DFT results

Crystal; Symmetry; Case; Theory; Remark; Result
Ti4Ag2LiCu; No. 99; m/n superlattice, m = 1, n = 1; DFT (PBE); -; mean density of states in a window of roughly ±0.4 eV centred on E_F 0.611 states/eV per atom
Sr2SeSO6; Pm; 1 + 1 superlattice; revPBE+D3(BJ); doubtful; electron effective mass 0.94 m0
Ga2AsP; P21/m; 2 + 2 superlattice; DFT (PBE); -; volume per atom 23 Å³/atom
Co3Ag; P63/mmc; -; DFT (PBE); -; formation energy per atom 0.3 eV atom⁻¹
H2CaCdO2Cl2; No. 156; m/n superlattice, m = 1, n = 1; DFT (PBE); -; "G_VRH 12.30 GPa; E_VRH 32.66 GPa; highest Γ-point phonon frequency of the simulation cell 3741 cm⁻¹; Hill-averaged Poisson ratio 0.327; polycrystalline longitudinal elastic wave velocity v_l 3.819 km s⁻¹; polycrystalline shear wave velocity 1.935 km s⁻¹"
ordered ZnSe0.5S0.5; No. 156; m/n superlattice, m = 2, n = 2; AM05; -; orientationally averaged effective hole mass (harmonic average) 0.340 m0
ordered NiSb0.25P0.25As0.5; No. 25; m/n superlattice, m = 2, n = 2; DFT (PBE); -; mean density of states in a window of roughly ±0.4 eV centred on E_F 0.546 states/eV per atom
Ba2TiSnO6; No. 123; -; SevenNet-l3i5 (machine-learned potential); -; volume per atom 14 Å³/atom
HfSe2; -; sheet, two layers, turned 180°, Se over Se; DFT-LDA; -; electron affinity (EA) 5.4 eV
Mg3Zn3SSe5; No. 8; m/n superlattice, m = 1, n = 1; r2SCAN meta-GGA; -; volume per atom 24 Å³/atom
ordered Hf0.5Zr0.5SSe; No. 156; m/n superlattice, m = 2, n = 2; PBE+D3(BJ); -; bulk modulus B 38 GPa
TaS2; -; isolated sheet; rev-vdW-DF2; -; work function 6.1 eV
ordered Mo0.5W0.5O3; No. 166; m/n superlattice, m = 2, n = 2; revPBE; -; volume per atom 14 Å³/atom
Nb4CNO2; No. 166; m/n superlattice, m = 1, n = 1; MACE-MPA-0 (machine-learned potential); doubtful: it relaxed to a cell whose proportions differ from the given one's by over 8%; "elastic modulus C11 183.0 GPa; elastic modulus C12 154.6 GPa; elastic modulus C13 182.2 GPa; elastic modulus C33 310.6 GPa; elastic modulus C44 -66.75 GPa"
ordered LiBr0.5Cl0.5; No. 166; m/n superlattice, m = 2, n = 2; DFT (PBE); -; volume per atom 19 Å³/atom
Nb3Sb; No. 223; -; DFT (PBE); -; mean density of states in a window of roughly ±0.4 eV centred on E_F 0.608 states/eV per atom